Simulation summary

Ba₂PtCu in R3m; SevenNet-0 (machine-learned potential); c11 43.36 GPa; c12 25.19 GPa; c13 -0.04 GPa; c33 -0.11 GPa; c44 -0.04 GPa
YNbSi in P4/nmm; PET-OMat-S (machine-learned potential); c11 107.1 GPa; c12 111.9 GPa; c13 64.89 GPa; c33 160.1 GPa; c44 56.30 GPa
Zn₆InSn in P-6m2; PBEsol (remark: doubtful: the cell is unstable against strain in DFT); c11 43.71 GPa; c12 87.84 GPa; c13 69.10 GPa; c33 51.51 GPa; c44 -8.82 GPa
Ti₂AgGa in Fm-3m; PET-MAD-S 1.6 (machine-learned potential) (remark: doubtful: the cell is unstable against strain in DFT); c11 91.25 GPa; c12 129.7 GPa; c44 56.79 GPa
MgAg₂GeO₄ in I-4; PBEsol (remark: doubtful: the cell is unstable against strain in DFT); c11 94.70 GPa; c12 138.0 GPa; c13 92.83 GPa; c33 111.7 GPa; c44 -21.76 GPa
Co₂RhAl in P4/mmm; HSE06 (remark: doubtful: the cell is unstable against strain in DFT); c11 11.89 GPa; c12 202.5 GPa; c13 187.5 GPa; c33 25.53 GPa; c44 -28.70 GPa
MgYCo4 in F-43m; HSE06 (remark: doubtful: the run may have ended in a false, metastable or unconverged electronic or spin state); c11 -239.9 GPa; c12 163.4 GPa; c44 -191.3 GPa
SnPb₃Se₃Te in R3m; MACE-MPA-0 (machine-learned potential); c11 41.05 GPa; c12 38.82 GPa; c13 6.01 GPa; c33 25.57 GPa; c44 10.41 GPa
KClF₂ in P6₃/mmc; PBEsol; c11 24.87 GPa; c12 13.27 GPa; c13 15.70 GPa; c33 30.28 GPa; c44 -1.53 GPa
CdIn₅ in P4/mmm; PET-OMAD-S (machine-learned potential); c11 54.04 GPa; c12 29.52 GPa; c13 40.12 GPa; c33 44.68 GPa; c44 10.44 GPa
ScLa₂Y in P4/mmm; PBEsol (remark: doubtful: the cell is unstable against strain in DFT); c11 82.75 GPa; c12 3.93 GPa; c13 27.91 GPa; c33 47.15 GPa; c44 37.45 GPa
PdCuGa₂ in Fm-3m; PET-OMAD-S (machine-learned potential); c11 104.3 GPa; c12 134.1 GPa; c44 27.99 GPa
ZrAuAl in F-43m; EAM (force field); c11 74.92 GPa; c12 74.06 GPa; c44 -3.65 GPa
Na2SCl4IBr in I4; PBEsol (remark: doubtful: the cell is unstable against strain in DFT); c11 21.57 GPa; c12 10.03 GPa; c13 1.19 GPa; c33 36.59 GPa; c44 -15.95 GPa
PbHgS₂ in P-3m1; PBEsol (remark: doubtful: the cell is unstable against strain in DFT); c11 89.86 GPa; c12 46.94 GPa; c13 52.71 GPa; c33 133.9 GPa; c44 -5.31 GPa
Ca3Al2Se6 in R3; PET-OMat-S (machine-learned potential); c11 27.25 GPa; c12 18.13 GPa; c13 10.59 GPa; c33 44.36 GPa; c44 7.19 GPa; highest Γ-point phonon frequency of the simulation cell 389.7 cm⁻¹